{"formula": "amorphous InGaZnO4 with a low mass density of 5.53 g cm⁻³", "case": "O atom (bonded to 1 In, 1 Ga and 1 Zn; 2.99 Å from the defect) at interstitial H (charge -1; as a hydroxyl; nearest metals Ga at 2.4 Å, In at 2.6 Å, In at 2.8 Å, Ga at 2.8 Å and In at 2.8 Å)", "xc": "HSE06 on r²SCAN geometries", "remark": "such values missed their lab check; a learned potential made the glass; the structure isn't a minimum in HSE06; metals trap two of the electrons, and in HSE06 such forms are almost never as stable as charge +1; includes a lasting rearrangement of the glass", "C_Q(¹⁷O) [MHz]": 5.08}